Compound, System, Method, Remark, in-plane lattice parameter a constrained to the monolayer value [Å], Change in electrostatic potential from the bottom vacuum to the top vacuum [mV], out-of-plane dipole moment per unit area P_2D (positive upward) [pC/m]
5-layer stack of BN in Ab Ca Ab Ba Ab stacking, "sites lettered from the bottom, anions in capitals", DFT (LDA), not checked against measurements, 2.489, -1.2, -0.011